First-principles data

| crystal | system | method | remark | result |
|---|---|---|---|---|
| Ru in place of one Ir atom 3.5 Å below the Si-terminated IrSi(011) surface | axes b < a < c | rev-vdW-DF2 | - | vertical offset of Ru above the highest atoms of the clean substrate -3.55 Å; Ru off-centering distance 0.13 Å; nearest-neighbor Ru–Si distance 2.40 Å; nearest-neighbor Ru–Ir distance 2.85 Å; Ru Bader charge -0.62 e; maximum host-atom displacement Δr_max 0.22 Å |
| alpha-quartz SiO2 | Ge–Ge defect pair (Ge_{Si}–Ge_{Si}), charge -1, spin 1/2, about C1 symmetry, nucleus: Ge with 4 O at 1.79 to 1.92 Å, part of the defect and with the most spin | r2SCAN on HSE06 geometries | this charge is never the stable one; the sign means little, as η is near 1 | C_Q(⁷³Ge) -31.0 MHz |
| bare TiN(100) | reaction Ru(dmbd)(CO)3 → Ru(CO)3* + dmbd* (Ru(dmbd)(CO)3 = tricarbonyl(2,3-dimethylbutadiene)ruthenium) at a full inhibitor layer of acetylacetone (enol) (bound by Hacac → C5H7O2* + ½ H2; 3.4 per nm²), less one molecule per cell,, 1.78 nm² cell | optB88-vdW//r2SCAN+rVV10 | not checked against measurements; from a constrained structure, not a true saddle; its electronic state is in doubt | surface reaction barrier starting from the adsorbed state 2.78 eV |
| CHCHCHCHCH* + O* → CHCHCHCHC* + OH* step on the (111) surface of Rh | - | optB88-vdW//rev-vdW-DF2 | the same calculation in rev-vdW-DF2 missed its lab check | energy barrier measured from the isolated adsorbed reactants 1.34 eV |